Calculated properties

According to r2SCAN+U, monoclinic Fe₅V₃O₁₂ (space group C2) has a magnetic moment of 0.1 Bohr magnetons per atom.
At the r2SCAN+U level, NiF4 (space group Cmce) (remark: the magnetic order is undecided) shows a magnetic moment of 0.0 Bohr magnetons per atom.
According to r2SCANh, tetragonal Ba₂LuNbO₆ (space group I4/m) has a magnetic moment of 0.0 Bohr magnetons per atom.
At the r2SCANh level, orthorhombic CoF₃ (space group Ibam) shows a magnetic moment of 0.0 Bohr magnetons per atom.
At the r2SCAN level, orthorhombic KAlSiS₄ (space group I222) shows a magnetic moment of 0.0 Bohr magnetons per atom.
According to r2SCAN+rVV10, tetragonal ordered Cs₀.₂K₀.₈Br (space group P4/nmm) has a magnetic moment of 0.0 Bohr magnetons per atom.
According to r2SCAN, tetragonal CuHgF₄ (space group I4/mcm) has a magnetic moment of 0.0 Bohr magnetons per atom.
According to r2SCAN+rVV10, hexagonal CaRu₃As₂ (space group P6/mmm) (remark: the magnetic order is undecided) has a magnetic moment of 0.2 Bohr magnetons per atom.
According to r2SCAN, La2ScGaO6 (space group P21/c) has a magnetic moment of 0.0 Bohr magnetons per atom.
According to r2SCAN, Ti2Tl2C (space group P63/mmc) has a magnetic moment of 0.0 Bohr magnetons per atom.
According to r2SCAN, rhombohedral Fe₂S₃ (space group R3̄c) has a magnetic moment of 0.0 Bohr magnetons per atom.
According to r2SCAN, tetragonal SmMg₄Rh₅ (space group P4/mmm) (remark: 4f moments left out) has a magnetic moment of 0.0 Bohr magnetons per atom.
According to r2SCANh, tetragonal K₄HgO₂F₂ (space group I4/mmm) has a magnetic moment of 0.0 Bohr magnetons per atom.
At the r2SCAN level, tetragonal BaAg₂Si₂ (space group I4/mmm) shows a magnetic moment of 0.0 Bohr magnetons per atom.
According to r2SCAN+rVV10, monoclinic RbCuPdSe₅ (space group P2₁/m) has a magnetic moment of 0.0 Bohr magnetons per atom.
According to r2SCAN+rVV10, tetragonal RbLi₂I₃ (space group P4̄m2) has a magnetic moment of 0.0 Bohr magnetons per atom.
According to r2SCAN, Ce3Si2 (space group P4/mbm) (remark: the magnetic order is undecided) has a magnetic moment of 0.0 Bohr magnetons per atom.
According to r2SCAN+rVV10, orthorhombic BeB₇ (space group Ima2) has a magnetic moment of 0.0 Bohr magnetons per atom.
At the PBE level, rhombohedral Hf₂Os₃Sb₂ (space group R3m) shows a magnetic moment of 0.0 Bohr magnetons per atom.
At the PBE level, monoclinic SrNdON (space group P2₁/c) (remark: 4f moments left out) shows a magnetic moment of 0.0 Bohr magnetons per atom.
At the r2SCAN level, rhombohedral La₃Fe₂Ti₂O₁₂ (space group R3) shows a magnetic moment of 0.0 Bohr magnetons per atom.
At the r2SCAN+U level, K2LiV3O9 (space group Pna21) shows a magnetic moment of 0.0 Bohr magnetons per atom.
According to r2SCAN, monoclinic Li₄Fe₆O₁₁ (space group C2/m) has a magnetic moment of 0.0 Bohr magnetons per atom.
According to r2SCAN+rVV10, hexagonal CsRbO (space group P6̄2m) has a magnetic moment of 0.0 Bohr magnetons per atom.
At the r2SCAN+U level, zinc-blende CoO shows a magnetic moment of 0.0 Bohr magnetons per atom.
At the r2SCAN+U level, tetragonal CuNiO₂ (space group I4₁/amd) shows a magnetic moment of 0.0 Bohr magnetons per atom.
At the PBE level, orthorhombic Sc₃Ni₄Al₂Si₂ (space group Immm) shows a magnetic moment of 0.0 Bohr magnetons per atom.
According to r2SCAN+rVV10, monoclinic PbBi₂O₄ (space group C2/m) has a magnetic moment of 0.0 Bohr magnetons per atom.
At the r2SCAN level, cubic Nd₄Zn₃Al (space group Im3̄m) (remark: 4f moments left out) shows a magnetic moment of 0.0 Bohr magnetons per atom.
At the r2SCAN level, tetragonal LaTi₂PtAl₅ (space group P4mm) shows a magnetic moment of 0.0 Bohr magnetons per atom.
According to r2SCAN, rhombohedral LiLuCdWO₆ (space group R3) has a magnetic moment of 0.0 Bohr magnetons per atom.
At the r2SCAN level, orthorhombic ScOCl (space group Pmmn) shows a magnetic moment of 0.0 Bohr magnetons per atom.